Computed values

* amorphous form of InGaZnO4, H atom (neighbours In at 1.79 Å (which has 4 O), Zn at 1.99 Å (4 O); nearest O at 2.77 and 2.79 Å) at interstitial H (charge -1; as H on metal; nearest metals In at 1.8 Å, Zn at 2.0 Å, Ga at 2.9 Å, Ga at 3.0 Å and Ga at 3.2 Å): HSE06 on r²SCAN geometries (remark: such values missed their lab check, which had only other elements; a learned potential made the glass; usually not the lowest form at this charge; includes a lasting rearrangement of the glass) C_Q(²H) 0.062 MHz, asymmetry parameter η of the electric field gradient tensor 0.09